{"formula": "m-ZrO2", "case": "Ge(Zr)–Ge(Zr) center, charge -2, atom: O with 1 Ge at 1.86 Å and 2 Zr at 2.20 to 2.24 Å, 1.9 Å from the defect", "xc": "HSE06 ΔSCF on r2SCAN geometries", "remark": "such values missed their lab check", "O 1s XPS chemical shift vs. the equivalent site in the defect-free crystal [eV]": -0.60, "O 1s core-level shift with respect to the site-averaged pristine bulk value [eV]": -0.35}
{"formula": "InP(110) (clean surface)", "case": "surface P atom (bonded to In, and to 3 O of the adsorbate; 0.5 Å above the adsorbate-free surface's top heavy atom) beside reacted RuO4 (split into O3Ru (on In and P) and O (on In and P)), coverage 0.68 × 10¹⁴ cm⁻²", "xc": "r2SCAN+rVV10", "remark": "other products may be lower", "internuclear distance of the phosphorus-indium bond [Å]": 2.56, "distance from P to the nearest O atom of the adsorbate [Å]": 1.52, "max. P-O bond length (substrate-adsorbate) [Å]": 1.62}